Formula, Space group, Theory, Direct absorption onset at α = 1 μm⁻¹ [eV], Calculated excess of the optical onset over the energy gap [eV], Direct absorption onset at α = 10 μm⁻¹ [eV], Direct-transition absorption coefficient α(589 nm) [per μm], Ideal solar cell efficiency for a 0.5 μm thick absorber with direct absorption only [%]
Be1 Mg1 Te2, P4̄m2, r2SCAN+rVV10 shifted to the HSE06 gap, 3.34, 0.41, 4.25, 0.00, 2.3
Ba1 S4 Sr3, Cmmm, r2SCAN+rVV10 shifted to the HSE06 gap, 3.62, 0.33, 3.88, 0.00, 0.9
K5CrCl8, Cmmm, r2SCAN+U+rVV10 shifted to the HSE06 gap, 4.57, 0.30, 4.79, 0.00, 0.0
Be2 Eu1 F8 K2, R3̄m, r2SCAN shifted to the HSE06 gap, 4.94, 1.14, 5.74, 0.00, 0.0
MgCrV(PO4)2(OH)2, P-1, r2SCAN+U shifted to the HSE06 gap, 4.40, 1.15, 4.59, 0.00, 0.4
O2 Pb1 Zn1, Pmn2₁, r2SCAN+rVV10 shifted to the HSE06 gap, 3.54, 0.04, 3.82, 0.00, 1.1
VP4O12, C2/c, r2SCAN+U shifted to the HSE06 gap, 3.24, 0.07, 3.88, 0.00, 0.8
Br2 I3 Li2 Na3, I4/mmm, r2SCAN shifted to the HSE06 gap with spin–orbit coupling, 4.47, 0.06, 5.65, 0.00, 0.0
KHgAsO4, I-4, r2SCAN shifted to the HSE06 gap, 3.71, 0.26, 4.28, 0.00, 0.5
RbSrIrCl6, P312, r2SCAN+rVV10 shifted to the HSE06 gap, 3.90, 0.13, 5.83, 0.00, 0.1
Br2 Na2 O1 Tl2, I4/mmm, r2SCAN+rVV10 shifted to the HSE06 gap, 3.21, 0.06, 3.73, 0.00, 2.7
Cl6 Na1 Np1 Rb1, P3̄1c, r2SCAN+rVV10 shifted to the HSE06 gap, 3.77, 0.05, 4.96, 0.00, 0.2
Ag1 S3 Sr1 Y1, Cmcm, r2SCAN shifted to the HSE06 gap, 3.03, 0.36, 3.92, 0.00, 3.8
Cd1 Ge1 I4, C2/m, r2SCAN+rVV10 shifted to the HSE06 gap, 2.93, 0.25, 3.29, 0.00, 4.8
β-Co2As2O7, C2/m, r2SCAN+U shifted to the HSE06 gap, 4.28, 0.46, 5.23, 0.00, 0.0
B13 C2 Na1, Imma, r2SCAN shifted to the HSE06 gap, 3.75, 0.37, 4.41, 0.00, 0.4
Cl4 Cs2 I2 Pa1, I4/mmm, r2SCAN+rVV10 shifted to the HSE06 gap, 4.37, 1.08, 5.94, 0.00, 0.0
Ni1 O6 Sc2 Sn1, R3, r2SCAN+U shifted to the HSE06 gap, 5.19, 0.36, 5.60, 0.00, 0.0
O24 P6 Sr1 Ti4, R3̄, r2SCAN shifted to the HSE06 gap, 4.69, 0.01, 4.73, 0.00, 0.0
O6 Pt1 Sr1 W1, P312, r2SCAN shifted to the HSE06 gap, 3.51, 0.09, 3.74, 0.00, 1.2
Br9 Cs3 Mo2, P6₃/mmc, r2SCAN+U+rVV10 shifted to the HSE06 gap, 3.55, 0.24, 4.21, 0.00, 1.1
F5 Mn1 Tl2, P4/mmm, r2SCAN+U shifted to the HSE06 gap, 5.06, 1.31, 6.52, 0.00, 0.0
Mg5 O6 Zn1, C2/m, r2SCAN shifted to the HSE06 gap, 5.98, 0.48, 6.41, 0.00, 0.0
O8 Sr2 V3, C2/m, r2SCAN+U shifted to the HSE06 gap, 2.88, 0.24, 3.11, 0.00, 5.7